Task: estimate the vdW-DF-cx result for a sheet of ZrSeTe (+3% biaxial strain in its plane).
Answer: energy relative to the unstrained cell 17.03 meV/atom and mean in-plane stress, positive in tension 1.925 N/m

Q: What does HSE06@PBE give for Ge8SSe7 (space group Pm) ((001)-plane biaxial strain: +3%)?
A: The theoretical band gap is 1.39 eV.

Q: What does DFT (PBE) give for Al4PAs3 (space group R3m)?
A: The mean electron effective mass is 0.33 electron masses.

Q: What does optB88-vdW give for ScInO3 (space group R3c)?
A: The mean electron effective mass is 0.41 electron masses.

Q: What does MACE-MPA-0 (machine-learned potential) give for GeSnO4 (space group P321)?
A: The volume is 21.2 Å³ per atom.

Q: What does DFT (PBEsol) give for Tl2AuCuO2 (space group C2/m)?
A: The volume is 21.1 Å³ per atom.

Task: estimate the PBEsol+D3(BJ) result for Hg3PSb (space group Pmm2).
Answer: density of states within about 0.2 eV of the Fermi level 0.338 states/eV per atom

Q: What does revPBE+D3 give for Cu2NF (space group P-4m2) (at a pressure of 10 GPa)?
A: The volume is 10.8 Å³ per atom.

Q: What does r2SCAN meta-GGA give for stannite Cu2HgGeS4 (space group I-42m) (+0.75% biaxial strain in the (001) plane)?
A: The lattice constant a is 5.548 Å, the lattice constant c is 10.39 Å, the density is 5.489 g/cm³, the mean distance to the nearest neighbour is 2.308 Å, the shortest distance from Hg to its first shell of neighbours is 2.576 Å and the longest distance from Hg to its first shell of neighbours is 2.576 Å.
Experiment gives unstrained Cu2HgGeS4 (low-temperature tetragonal, I-42m) a density of 5.5339 g/cm³ (calculated from X-ray cell). Experiment gives unstrained Cu2HgGeS4 (stannite, I-42m) a = 5.487, c = 10.543 Å (300 K).

Task: estimate the SevenNet-0 (machine-learned potential) result for Zn2Sn3O8 (space group P6_3mc) ((0001)-plane biaxial strain: -2%).
Answer: volume 12.5 Å³ per atom

Task: estimate the DFT (PBE) result for Sr2CuCoO6 (space group P4/mmm).
Answer: density of states within about 0.2 eV of the Fermi level 0.623 states/eV per atom, spin polarisation near the Fermi level -61.06 % and largest spin moment on one atom 1.897 μB

Task: estimate the PET-OMat-S (machine-learned potential) result for BaAg2O2 (space group I41/amd) (+1% biaxial strain in the (110) plane).
Answer: volume 19.5 Å³ per atom